Calculated properties

When Ti₂PtSi₂ in #127 is calculated with PET-MAD-S 1.6 (machine-learned potential), the bulk modulus is 155 GPa.

We ran PBEsol+DMFT on WMnFe₄ in #216 and found that its largest lasting moment of a d shell in the paramagnet is 3.393 μB and its largest instantaneous moment of a d shell is 3.600 μB.

We ran HSE06 on the (100) surface of YbVO4 in I41/amd (3.5 Å film) (remark: doubtful: this k-mesh is coarse for a metal) and found that its ionization energy is 8.1 eV.

When ZrIrPt₂ in #123 is calculated with r²SCAN+SOC, the density of states within about 0.4 eV of the Fermi level is 0.520 states/eV per atom.

We ran vdW-DF-cx on CrMn₂Ga in #225 (remark: doubtful) and found that its density of states within about 0.4 eV of the Fermi level is 0.947 states/eV per atom, its spin polarisation near the Fermi level is -53.73 % and its largest spin moment on one atom is 0.896 μB.

We ran r²SCAN+D3(BJ)-ATM on a neutral missing Al atom (v_Al) (site 1 of 2) in ordered Sc₀.₄Al₀.₆N in #44 (50-atom cell, from the pure elements) and found that its defect formation energy is 9.3 eV.

We ran r²SCAN on Ca on the Ba site (Ca_Ba) in Ba₂LaPd₄Sn₃ in #21 (1 in 6) and found that its density of states within about 0.4 eV of the Fermi level is 0.557 states/eV per atom.

When Cl on the Se site (Cl_Se) (site 1 of 5) in ordered CdSe₀.₆₂₅Te₀.₃₇₅ in #6 (1 in 10) is calculated with PBEsol (remark: doubtful), the substitution energy is 0.5 eV.

We ran SCAN+rVV10 on Au on the Pt site (Au_Pt) in sudovikovite (PtSe₂) (1 in 9) and found that its density of states within about 0.4 eV of the Fermi level is 0.267 states/eV per atom.

We ran BEEF-vdW on S substituting for O (5-fold site) in KNbO3 in Amm2 (4.17% S) (remark: doubtful: the cells may differ in a second way, such as a distortion that only some of them made, so their differences needn't come from the stated change) and found that its computed widest gap near the Fermi level is 1.881 eV and its computed gap between filled and empty levels is 1.881 eV.

When BaPtAl2 in R3m is calculated with optB88-vdW, the density of states within about 0.2 eV of the Fermi level is 0.693 states/eV per atom and the mean Fermi velocity is 3.675 10⁵ m/s.

We ran r²SCAN on P substituting for N (next to 3 Cr and 3 Ti) in CrTi2ZrN4 in R3m (1 in 16) (remark: doubtful) and found that its substitution energy is 3.2 eV.

When a slab cut parallel to the (101̄1) plane of SrZn₂ (about 14 Å thick, with Eu for the outermost Sr) is calculated with HSE06, the computed band gap is 0.0 eV.

When the (10-11) surface of hcp Ag in P63/mmc (6.6 Å film) is calculated with r²SCAN, the work function is 4.4 eV. Measurements on Ag (Fm-3m) find a work function of 4.64 eV.

When a (1 0 0)-oriented Sr₂ScO₃Cl surface in #129 (6.1 Å film) is calculated with vdW-DF2 (remark: doubtful: it includes the strain energy of another functional's geometry), the surface energy is 1.0 J/m2.

When the (010) surface of Zr2AlSi2 in C2/c (7.8 Å film) is calculated with rMS-RPBEl, the density of states within about 0.2 eV of the Fermi level is 0.490 states/eV per atom.